Task: estimate the B2GP-PLYP-D3(BJ)//ωB97X-D3(BJ) result for the reaction WO₂(OH)(g) + e⁻ → WO(OH)(g) + O⁻(g) (remark: not checked against measurements).
Answer: thermodynamic threshold (T = 0 K) 6.02 eV

Task: estimate the a mean-field microkinetic model on r2SCAN+rVV10//rev-vdW-DF2 (worse than guessing on published processes) result for thermal ALD of IrSi on Si-terminated IrSi(011) (b < a < c setting) using CpIr(CO)2 followed by SiH₂Cl₂ (doses: 10 Pa for 2 s then 100 Pa for 10 s, with 5 s purges) (remark: this model missed its lab check; growth from the precursor alone may be false; the precursor already loosens a ligand as it lands; the model has no sink for the precursor's carbon, so any that stays limits growth; some by-products' volatility is assumed; no growth of IrSi, with solid C favoured; that may be false, as this functional puts deposition too far uphill; not yet steady).
Answer: net areal density of Ir atoms added per cycle at 200 °C 0.00 atoms/nm², net areal density of Si atoms added per cycle at 200 °C 0.00 atoms/nm², net areal density of Ir atoms added per cycle at 300 °C 0.00 atoms/nm² and net areal density of Si atoms added per cycle at 300 °C 0.011 atoms/nm²

Task: estimate the DFT-r2SCAN result for an O atom (bonded to 3 In and 1 Zn; 3.52 Å from the defect) at an O vacancy (charge +2; the missing O was bonded to 2 In and 1 Ga; nearest metals Ga at 2.1 Å, In at 2.4 Å, In at 2.8 Å, Ga at 3.5 Å and In at 3.8 Å) in a-InGaZnO₄ obtained at a quenching rate of 270 K ps⁻¹ (remark: such values missed their lab check; a learned potential made the glass; includes a lasting rearrangement of the glass).
Answer: ¹⁷O quadrupolar coupling constant C_Q -3.02 MHz and asymmetry parameter η of the electric field gradient tensor 0.80

Q: What does scalar-relativistic PBE0 give for an isolated pair of neutral Al and Cu atoms (lowest electronic state found, head-on collision, by centre-of-mass energy) (remark: not checked against measurements)?
A: The turning-point distance for a collision energy of 1000 eV is 0.4514 angstrom and the turning-point distance for a collision energy of 3000 eV is 0.2994 angstrom.

Task: estimate the RPBE//r2SCAN+rVV10 result for the reaction AlI* + F* + SiI4(g) → AlI2* + SiFI3(g) at a top Al atom (originally bonded to 3 O and 3 F) on fluorinated α-Al₂O₃(0001) with 15.3 F/nm² (A = 1.37 nm² per surface cell) (remark: not checked against measurements).
Answer: reaction energy of the ligand's uptake 0.44 eV

Task: estimate the B2GP-PLYP-D3(BJ)//ωB97X-D3(BJ) result for the gas-phase dissociative ionization e⁻ + ZnMe(NSi2H6) → Zn(NSi2H6) + CH3⁺ + 2 e⁻ (remark: not checked against measurements).
Answer: thermodynamic threshold (T = 0 K) 12.95 eV

Q: What does r2SCAN on r2SCAN+rVV10 geometries give for a Cl atom (bonded to Nb, and to 2 Ru of the surface; one of 2 alike) of intact adsorbed NbCl5 on bare Ru(0001) (coverage 0.99 per nm²)?
A: The Cl Bader charge (ground state) is -0.52 e, the Cl Bader charge (core-hole state, incl. hole charge) is -0.05 e and the adsorbate's uptake of Bader electrons in response to core ionisation (overstates the charge transfer) is 0.67.

Task: estimate the LAK ΔSCF on r2SCAN geometries result for an O atom (neighbours Zn at 2.00 Å (which has 5 O), In at 2.11 Å (5 O), In at 2.12 Å (5 O), Ga at 2.15 Å (4 O); 2.66 Å from the defect) at an O vacancy holding one H (charge +1; as H on metal; the missing O was bonded to 2 In and 1 Ga; nearest metals Ga at 1.7 Å, In at 2.2 Å, In at 2.3 Å, Zn at 2.7 Å and Zn at 3.5 Å) in amorphous In-Ga-Zn oxide (In:Ga:Zn = 4:2:3) (remark: not checked against measurements; a learned potential made the glass; without the cell's charged background, about 0.2 eV higher per unit of positive charge).
Answer: O 1s XPS binding energy shift vs. the mean over O atoms in the defect-free film 0.16 eV

Task: estimate the DFT-r2SCAN result for a Si dangling bond (two Si and one O back bonds) near the interface of Al-doped HfO₂/SiO₂/Si(001) (depth 0.6 Å in the Si, upper (001) face against SiO₂, interface 1) (remark: one site in one model; one charge is only metastable; the same calculation in HSE06 failed its lab check).
Answer: 0/-1 CTL with respect to the VBM of Si 0.96 eV

Task: estimate the rev-vdW-DF2//r2SCAN+rVV10 result for the reaction Ru(EtCp)2 → C14H17Ru* + H* (by C-H scission, on the surface's metal atoms; Ru(EtCp)2 = bis(ethylcyclopentadienyl)ruthenium) at a full inhibitor layer of trimethoxy(phenyl)silane (bound by SiPh(OMe)3 → SiC8H11O2* + CH3O*; 1.1 per nm²), less one molecule per cell, on bare TiN(100) (1.78 nm² cell) (remark: not checked against measurements; other bonds change too).
Answer: reaction energy to the adsorbed products, relative to the separated reactants -0.07 eV

Q: What does r2SCAN-D4//ωB97X-D3(BJ) give for gaseous BF(OH2) (name: aquafluoroboron) (remark: not checked against measurements)?
A: The VDE (anion optimizes to a loose complex of fragments) is 1.47 eV.

Task: estimate the r2SCAN+rVV10//rev-vdW-DF2 result for the reaction Rh(cyclo[CH2CH2CHCHCH2CHCHCH])(Cp)* → Rh(Cp)* + cyclo[CH2CH2CHCHCH2CHCHCH]* on Rh(111) (remark: the same calculation in rev-vdW-DF2 missed its lab check; a bond is so stretched that an adsorbate may be little more than its pieces; close to its periodic image, so may depend on the cell's size; DFT didn't follow the whole path; the saddle is mainly another motion than the bond's breaking; the slab's lower magnetic state isn't used).
Answer: forward activation barrier from the adsorbed reactant 0.88 eV

Q: What does DFT-r2SCAN give for aluminum-doped In₂O₃ (Ia-3) with [Al_In] = 1.9×10²¹ cm⁻³ (6.25% of that sublattice) (periodic array of neutral dopants, site beside 6 O, at the undoped r2SCAN lattice, site symmetry -3) (remark: not checked against measurements; another form is close in energy, and other methods may prefer it)?
A: The mean NN distance dNN of Al is 1.988 angstrom, the magnitude of the Al off-centring from the lattice site is 0.00 angstrom, the average first-shell distance around the replaced atom in the undoped lattice is 2.183 angstrom, the mean linear strain ε_lin if the fixed-cell constraint were released is -0.763 %, the dopant-induced linear strain normalized to dopant density is -4.00 Å^3 and the theoretical lattice-strain component of ΔEg upon doping is 0.130 eV.

Q: What does CCSD(T)//ωB97X-D3(BJ) give for IrH₂⁻ formation by electron attachment to gas-phase IrH₂Cl with loss of a neutral chlorine atom (remark: not checked against measurements; a ground state's spin is unsure)?
A: The thermodynamic threshold (T = 0 K) is 2.30 eV.

Q: What does r2SCAN ΔSCF on r2SCAN+rVV10 geometries give for an O atom (bonded to Mo) of intact adsorbed MoO2Cl2 on Si(100)-(2×1), with one F on each dimer atom (coverage 0.85 per nm²) (remark: not checked against measurements; a bond of the surface opens; less sure, as electrons probably drifted into a level that the hole pulls down)?
A: The O 1s binding energy minus that of O bonded to Mo in gaseous MoO₂Cl₂ is -1.28 eV and the final-state contribution to the O 1s core-level shift relative to O bonded to Mo in gas-phase MoO₂Cl₂ is -2.08 eV.

Task: estimate the DFT-HSE06 result for oxygen at an interstitial site in GaSb (gallium(III) antimonide) (chemical potentials referenced to the elemental phases) (remark: an unsure finite-size correction; a lower state may be missing; not checked against measurements).
Answer: ΔHf (EF = E_VBM + Eg/2) -0.88 eV, preferred defect charge q with the electron chemical potential at mid-gap 0.00 e and defect formation energy ΔHD,q (q = 0, EF = EV) -0.88 eV

Q: What does HISS give for F occupying the oxygen site in amorphous 2:1:2 In-Ga-Zn oxide (mean value over the sites) (remark: a learned potential made the glass; not checked against measurements; some sites trap no further electrons; some of its traps are shallow in r2SCAN, and may ionise in a larger cell)?
A: The (+1/-1) CTL below the CBM is -0.67 eV.

Q: What does transition-state theory on r2SCAN-D4//PBE0-D3(BJ) give for the gas-phase reaction GaMe2(OiPr) + HF → GaMeF(OiPr) + CH4 (remark: not checked against measurements; the barrier from the reactants' complex may be much higher)?
A: The log10(k_obs/s⁻¹) under pseudo-first-order conditions, 100 Pa co-reactant, 200 °C is 0.8, the log10(k_obs/s⁻¹) under pseudo-first-order conditions, 100 Pa co-reactant, 300 °C is 1.1 and the log10(k_obs/s⁻¹) under pseudo-first-order conditions, 100 Pa co-reactant, 400 °C is 1.3.

Task: estimate the transition-state theory on rev-vdW-DF2//r2SCAN+rVV10 result for the reaction [S]* + HfCp2Me2 → Me* + [S]Hf(C5H5)2Me* (HfCp2Me2 = bis(cyclopentadienyl)dimethylhafnium) at a full inhibitor layer of butanethiol (bound by BuSH → C4H9* + S* + ½ H2; 2.7 per nm²) on bare W(110) (1.48 nm² cell, gas at 10 Pa) (remark: not checked against measurements; from a constrained structure, not a true saddle; the product can fall back, so it assumes a further step that takes 1 s; the separated products may be too high; with estimated vibrations).
Answer: log10(net TOF / s⁻¹) at 150 °C, without competing reactions -23.3, log10(net TOF / s⁻¹) at 250 °C, without competing reactions -22.1 and log10(net TOF / s⁻¹) at 350 °C, without competing reactions -21.3

Q: What does optB88-vdW//rev-vdW-DF2 give for the reaction Ti(CH3)2Cp2(g) + Si2H6(g) → TiSi2(s) + 2 CpH(g) + C2H4(g) + 3 H2(g) (remark: this method missed its lab check, putting depositions too far uphill)?
A: The reaction energy without zero-point or thermal corrections is 1.16 eV, the thermodynamic driving force as ΔG of reaction at 200 °C, each gas at 1 bar is -1.44 eV, the thermodynamic driving force as ΔG of reaction at 300 °C, each gas at 1 bar is -1.94 eV and the thermodynamic driving force as ΔG of reaction at 400 °C, each gas at 1 bar is -2.43 eV.

Task: estimate the DFT-r2SCAN result for an O atom (neighbours Ga at 1.82 Å (which has 4 O), Ga at 1.83 Å (4 O), Zn at 2.11 Å (5 O); 2.65 Å from the defect) at an O vacancy (charge +2; the missing O was bonded to 3 Ga; nearest metals Ga at 2.3 Å, Ga at 2.3 Å, Ga at 2.6 Å, Ga at 2.8 Å and Ga at 3.5 Å) in amorphous gallium-zinc oxide (5:1 Ga:Zn) (remark: not checked against measurements; a learned potential made the glass; without the cell's charged background, about 0.2 eV higher per unit of positive charge; with the core hole its sign may differ).
Answer: O 1s binding energy shift in the initial-state approximation, relative to the O mean in the pristine film -0.17 eV and initial-state contribution to the O 1s binding energy shift, referenced to the same atom with no defect present -0.45 eV

Task: estimate the LC-ωPBE-D3(BJ)/SMD//B3LYP-D4 result for the aqueous cleavage of the Hf-O bond of Hf(OH)3-OHf(OH)3 (a cluster model of HfO2) by H2O2 (keeping its O-O bond) (3 further explicit waters, etchant at 1 mol/L, a path on which the metal first binds the new group) (remark: this method missed its lab check; the change with temperature is unreliable; the metal has fewer neighbors than in many solids, so may react far more easily than its film; the metal may hold too few waters; ωB97M-V's barriers on metals are below measured ones; forms with a further bridge, which can be much lower, were left out).
Answer: log10(k_Eyring/s⁻¹) per bond at 80 °C with 1 mol/L etchant 5.0

Task: estimate the DFT-PBEsol result for a single N adatom on Cu(111) (remark: the same calculation in r2SCAN+rVV10 missed its lab check on barriers).
Answer: minimum activation energy for surface diffusion by hopping 0.286 eV

Q: What does PBE0-D3(BJ)//ωB97X-D3(BJ) give for the reaction CHClI(g) + e⁻ → CHCl(g) + I⁻(g) (remark: not checked against measurements; a ground state's spin is unsure)?
A: The thermodynamic threshold (T = 0 K) is -0.30 eV.

Q: What does r2SCAN+rVV10 give for the reaction O-Mg(C5H5)* + NH3 → O-Mg(NH2)* + CpH (co-reactant's ligand exchange; following O-H* + MgCp2 → O-Mg(C5H5)* + CpH; the grafted Mg is bonded to one O and one OH of the surface) on α-cristobalite SiO₂(101) surface with a single-silanol density of 4.9 nm⁻² (lateral cell area of 1.63 nm²) (remark: not checked against measurements; other bonds change too)?
A: The ΔE_rxn from the separated reactants to the separated products is -0.59 eV, the reaction energy from separated reactants to adsorbed products, before desorption is -1.19 eV and the desorption energy of the gaseous product is 0.61 eV.

Q: What does r2SCAN molecular dynamics give for the recoil ejection of SiF from the surface of β-Si3N4(0001) with 6.0 F and 6.0 NH per nm² (kick along the outward normal to the group SiF as a whole, which has 3 Si-N bonds to the surface and whose Si lies 1.28 Å below the highest atom, 1.50 nm² cell at 0 K, one trajectory after a recoil of 21.86 eV)?
A: The local moment μ(SiF) (within atomic spheres, t = 76.17 fs) is 0.17 μB and the local moment μ(SiF) (within atomic spheres, t = 119.61 fs) is 0.02 μB.

Task: estimate the DFT-PBEsol result for a single NbOBr₂ sheet adopting the NbOI₂ crystal structure (optimized from a polar starting geometry) (remark: not checked against measurements).
Answer: lattice constant along the metal-oxygen chain axis 3.864 Å, lattice constant along the halogen-bridged axis 6.966 Å, thickness from atomic positions (z_max − z_min) 4.17 angstrom, metal dimerization (long minus short metal-metal distance across the halogen bridges) 0.968 Å, in-plane electric polarisation (P_2D) 122 pC/m and effective charge from the dipole moment per metal atom divided by its polar displacement 10.2 e

Task: estimate the optB88-vdW//rev-vdW-DF2 result for the reaction CNH2* → NH2* + C* on Si-terminated ZrSi2(021) (axes c < a < b) (remark: not checked against measurements).
Answer: ΔE_rxn (species adsorbed separately) -1.68 eV

Q: What does r2SCAN+rVV10 give for a rearranged form of bare monoclinic HfO2(001), after adsorbing 0.9 HF per nm² (1.05 nm² cell)?
A: The broken backbonds per supercell is 0.0.

Q: What does harmonic transition-state theory on RPBE//rev-vdW-DF2 give for the elementary step Ta(NH₂)Br₅* → Ta(NH)Br₅* + H* on the N-terminated (10-11) surface of ε-phase TaN (remark: a lower path, on which other bonds change too, may exist; the barrier may be far too high, as the path may not begin at the reactant's lowest pose)?
A: The lg(k_fwd/s⁻¹) at 200 °C is 2.9, the lg(k_fwd/s⁻¹) at 300 °C is 4.4, the lg(k_fwd/s⁻¹) at 400 °C is 5.4 and the log10(k_rev/s⁻¹) at 300 °C, per site at unit coverages is -3.1.

Task: estimate the TASK on r2SCAN+rVV10 geometries result for 2H-phase WS₂ (P63/mmc) with 4.17% Nb-for-W substitution (dopant concentration 7.7×10²⁰ cm⁻³) (layered bulk, neutral dopants in a periodic supercell, undoped r2SCAN+rVV10 lattice parameters, without SOC) (remark: not checked against measurements).
Answer: number of free holes per dopant atom 1

Task: estimate the DFT-HSE06 result for interstitial H near the interface of SiO2 on Si(001) under 1.5% biaxial tension (amorphous SiO₂ layer, 0.4 Å away from interface 1, bonded to 1 silicon when the charge is +1 and to 1 hydrogen when it is -1) (remark: one site in one model; one charge is only metastable; includes a wider rearrangement of the stack; the defect moves or rebonds away from this site; not converged with the cell's size; its depth differs with its charge; this method missed its lab check).
Answer: +1/-1 CTL with respect to the VBM of Si 1.00 eV, EC − Et (+1/-1, Si) -0.12 eV, E(+1/-1) − EV, with EV of amorphous SiO₂ 4.54 eV and CTL (+1/-1) depth below the a-SiO₂ CBM 2.93 eV